Computed values

compound; space group; system; measured; theory; remark; electron affinity [eV]
pyrite-type CdSe2; Pa-3; (001) surface, 10.1 Å film; -; PBE0@PBE; -; 3.78
magnesium metasilicate (MgSiO3); No. 12; (100) facet, 15.5 Å thin film; -; WC; -; 3.38
GeSb2Te4; R3m; sheet, 1 layer; -; HSE03; doubtful; 4.17
InCu3O2 (0001); No. 166; 13.0 Å thin film; -; RPBE; -; 3.78
indium(I) iodide (InI); -; (001)-oriented slab, ~12 Å thick, outermost In replaced by Au; -; RPBE+D3; -; 3.96
In2SeS; -; isolated sheet; -; PBE+D3; doubtful; 4.75
anatase-type ZrO2; I41/amd; (110) surface, 5.7 Å film; ZrO2 (phase not stated): electron affinity 2.4 eV; HSE06@PBE; -; 2.13
α-rhodium sesquioxide (0001); -; 14.0 Å thin film; -; DFT (PBE); -; 4.49
HfSiC2 (11-20); No. 160; 9.9 Å thin film; -; DFT (PBEsol); -; 2.95
α-quartz GeO2; P3221; (0001) surface, 7.6 Å film; -; DFT (PBE); -; 5.75
Al6As3SbP2; Cm; (010) surface, 18.1 Å film; -; MS2; -; 4.40
zirconium orthosilicate (ZrSiO4); -; (110)-oriented slab, with a thickness of about 9 Å; -; DFT-LDA; -; 3.91
Mg5ZnO6; -; (100)-oriented slab, with a thickness of about 13 Å; -; LAK; -; 1.62
Sn2SiGe3 (11-20); No. 156; 6.3 Å layer with hydrogen surface passivation; -; DFT (PBEsol); -; 3.51
HfZrS4; No. 12; isolated sheet, layer count 3; -; DFT-LDA; -; 5.62
Ge2N2O (110); No. 36; 19.7 Å thin film; -; DFT-LDA; -; 4.59